Calculated properties

gaseous pentacarbonyliron (Fe(CO)5), Fe atom (bonded to 5 C), isolated molecule by r2SCAN ΔSCF on r2SCAN+rVV10 geometries (remark: its calibration, in a metal, may not carry over; less sure for a transition metal in a compound) → EB(Fe 2p3/2) (E_vac = 0, calibrated to one experimental line) 716.21 eV